| Formula | Symmetry | System | Functional | Result |
|---|---|---|---|---|
| CuGePS | Pca2<sub>1</sub> | - | r2SCANh | computed band gap E<sub>g</sub> 1.23 eV |
| LaNi<sub>2</sub>GeSb | P4/nmm | - | r2SCAN+rVV10 | pressure coefficient dν/dP of the highest optical mode at Γ 4.80 cm⁻¹ per GPa; Grüneisen parameter γ of the highest Γ-point mode 2.39; pressure derivative of the highest Raman-active phonon frequency 4.58 cm⁻¹ per GPa; smallest zone-centre mode Grüneisen parameter γ<sub>i</sub> (ω > 50 cm⁻¹) 0.94; hydrostatic bulk modulus 113 GPa; frequency of the highest optical mode at q = 0 neglecting LO–TO splitting 227 cm⁻¹ |
| BaAl<sub>12</sub>O<sub>19</sub> | P6<sub>3</sub>mc | - | Slack's formula on r2SCAN's elastic constants | lattice thermal conductivity estimated with the Slack equation at 300 K 9.9 W/m·K |
| CrTaO<sub>4</sub> | I4<sub>1</sub>md | - | r2SCAN+U | magnetic moment 0.00 μB/atom |
| Lu<sub>4</sub>SiSe<sub>3</sub> | I4/mmm | (100) surface plane | r2SCAN | specific surface energy 0.68 J/m² |
| Ba<sub>3</sub>Si<sub>2</sub>As<sub>4</sub> | C2/c | - | r2SCAN+rVV10 | formation energy -1.00 eV atom⁻¹ |
| BaSr8Ca4 | I4/m | - | r2SCAN | spectral bandwidth of optical hyperbolicity 0.00 eV; chroma C* 11; CIELAB L* 86; redness (a*) 0.00; color coordinate b* 11; minimum plasma frequency over polarization directions 2.13 eV |
| Ti<sub>2</sub>SnO<sub>6</sub> | Pbcn | temperature: 300, grain: 20 | Boltzmann equation in the hybrid HSE06 | direction-averaged lattice thermal conductivity κ<sub>lat</sub> at 300 K from the HSE06 phonon BTE 6.51 W/m·K; HSE06 Boltzmann-transport lattice thermal conductivity κ<sub>l</sub> along the poorest-conducting direction at 300 K 5.73 W/m·K; HSE06 Boltzmann-transport lattice thermal conductivity anisotropy (highest/lowest direction) at 300 K 1.32; HSE06 mean relative line width of the phonon modes at 300 K from the Peierls-Boltzmann equation 2.37 %; κ<sub>C</sub>/(κ<sub>P</sub> + κ<sub>C</sub>) at 300 K (phonon BTE, HSE06) 13.09 %; average lattice thermal conductivity at 300 K for a grain size of 20 nm (HSE06) 2.94 W/m·K |